Calculated properties

We ran BLYP on the (100) surface of Co3Ag2Cu2 in I4mm (6.6 Å film) (remark: doubtful: it includes the strain energy of another functional's geometry) and found that its surface energy per unit area is 1.11 J/m^2.
We ran r2SCAN50 on the neutral point defect Va<sub>Cl</sub> (next to 1 Mn) in MnTl<sub>2</sub>NaCl<sub>6</sub> in I4/m, No. 87 (30-site supercell) and found that its calculated electronic gap between occupied and empty levels is 3.815 eV, its total magnetic moment per cell is 13 μ_B and its largest on-site spin moment is 4.591 μ_B.
When VBaS<sub>2</sub>O<sub>8</sub> in R-3, No. 148 is calculated with r2SCAN, the unit cell dimension a is 4.927 angstrom and the cell parameter along the c axis is 22.12 angstrom.
When the neutral point defect Va<sub>Mg</sub> (site 2 of 2) in ordered Mg<sub>0.75</sub>Hg<sub>0.25</sub>S in Cmmm, No. 65 (32 atoms per supercell, pure elements as reference) is calculated with HSE06 (remark: doubtful: it includes the strain energy of another functional's geometry), the energy of formation is 5.37 eV.